DFT results

According to PBEsol on r2SCAN geometries, Sc diffusion by exchange with a vacancy in hexagonal Os (osmium) in P6$_3$/mmc (replacing osmium, with an osmium-site vacancy as its partner) (remark: not checked against measurements) has an activation energy for migration within the (001) plane of 3.18 eV, an upper bound on the 3D migration barrier of 3.29 eV, a maximum saddle-point energy of the dopant-moving jumps, with the lowest dopant–vacancy pair as zero of 1.11 eV and an E$_b$(solute–vacancy), with E$_b$ > 0 for attraction of 0.38 eV.

At the r2SCAN-D4//ωB97X-D3(BJ) level, the ionizing collision of an electron with a free SbCl$_2$(NiPr$_2$) molecule producing SbCl(NiPr$_2$) + Cl⁺ + 2e (remark: not checked against measurements) shows a thermochemical onset at 0 K of 16.55 eV.